Calculated properties

At the r²SCAN level, a (010)-oriented Sn2Te5 surface in C2/m (8.6 Å thick layer) shows a computed min. direct gap of 0.900 eV.
According to HSE06, a (110)-oriented CuSnSbSe3 surface in P2_1/m (10.7 Å thick layer) has a computed min. direct gap of 1.337 eV.
Measurements on bulk Sc2S3 (Fddd) find a band gap of 2.8 eV. At the HSE06 level, a (010)-oriented Sc2S3 surface in C2/c (5.4 Å thick layer) shows a computed min. direct gap of 2.920 eV.
At the r²SCAN level, Cs2CdAsH in P2_1/m shows a computed min. direct gap of 1.803 eV.
At the HSE06 level, a sheet of MoSTe in Imm2 (1 layer) shows a computed min. direct gap of 1.663 eV.
According to r2SCAN+D3(BJ)-ATM, a (11-20)-oriented Na2TiTeO6 surface in R-3 (8.1 Å thick layer) has a computed min. direct gap of 2.339 eV.
At the HSE06 level, Ba3In2O4S2 in I4/mmm shows a computed min. direct gap of 1.403 eV.
In experiments on bulk Al2O3 (α, R-3c), the band gap is 8.7 eV (single crystal). According to LDA, the (10-10) surface of Al2O3 in P63/mmc (10.5 Å film) has a computed min. direct gap of 2.651 eV.
According to HSE06+D3, a sheet of ZrSn2S2Se4 in C2/m (1 layer) (remark: doubtful: differences from other cells or methods may come from unequal k-meshes, smearings or other settings) has a computed min. direct gap of 1.589 eV.
At the HSE06 level, a (11-20)-oriented La5As4Bi surface in R-3m (4.4 Å thick layer) shows a computed min. direct gap of 1.377 eV.
According to HISS+SOC, In3BAs2Sb2 in Cm has a computed min. direct gap of 0.444 eV.
At the HSE06 level, a (110)-oriented Fr2PdH6 surface in Fm-3m (9.6 Å thick layer) shows a computed min. direct gap of 4.337 eV.
According to r2SCAN-L, a (110)-oriented NaAg2Cl3 surface in I4/mmm (11.0 Å thick layer) has a computed min. direct gap of 2.358 eV.
According to HSE06, a (11-20)-oriented CdHgZn3Te5 surface in R3m (8.8 Å thick layer) has a computed min. direct gap of 2.104 eV.
At the LDA level, a (11-20)-oriented Al4NP3 surface in R3m (9.2 Å thick layer) shows a computed min. direct gap of 1.327 eV.
According to r2SCAN+SOC, a (110)-oriented Ge3C2 surface in Imm2 (11.4 Å thick layer) has a computed min. direct gap of 0.376 eV.
According to r²SCAN, CsRbAuP in Ama2 has a computed min. direct gap of 1.194 eV.
At the HSE06 level, a (001)-cut slab of RhAsTe (ca. 12 Å thick, outermost arsenic exchanged for phosphorus) shows a computed min. direct gap of 0.584 eV.
At the HSE12 level, a (110)-oriented Al2PSb surface in I-42d (6.2 Å thick layer) shows a computed min. direct gap of 0.858 eV.
According to HSE06, the (101) surface of MgZrN2 in I41/amd (16.0 Å film) has a computed min. direct gap of 2.024 eV.
According to HSE06, a (100)-oriented Rb2PdH4 surface in I4/mmm (15.0 Å thick layer) has a computed min. direct gap of 3.747 eV.
According to HSE12, a (100)-oriented InAl2Sb3 surface in C2 (6.7 Å thick layer) has a computed min. direct gap of 0.839 eV.
According to HSE12, BaSiTe3 in P-1 has a computed min. direct gap of 2.224 eV.
At the HSE06 level, a (010) film of Ag2PdF4 (about 9 Å thick (on the ordered crystal's own axes), with Cl for the outermost F) shows a computed min. direct gap of 3.087 eV.
At the rVV10 level, PbBiO2F in P21/m shows a computed min. direct gap of 2.388 eV.
At the vdW-DF-cx level, a (110)-oriented TlInF3 surface in C2/m (4.2 Å thick layer) shows a computed min. direct gap of 3.206 eV.
According to HSEsol, a (001)-oriented K2MgH4 surface in I4/mmm (6.7 Å thick layer) has a computed min. direct gap of 3.581 eV.
At the HSE06 level, NaCuBrI in P3m1 shows a computed min. direct gap of 2.870 eV.
According to WC, a (100)-oriented Ag2S3 surface in Fdd2 (15.0 Å thick layer) has a computed min. direct gap of 0.959 eV.
According to HSE06, a (11-20)-oriented KAuCl2 surface in P6_3/mmc (7.4 Å thick layer) has a computed min. direct gap of 4.819 eV.
According to PBEsol, a (100)-oriented AgPbSeF surface in P4/nmm (4.1 Å thick layer) has a computed min. direct gap of 1.409 eV.
At the r²SCAN level, a (11-20)-oriented YGaN2 surface in P3m1 (7.0 Å thick layer) shows a computed min. direct gap of 1.809 eV.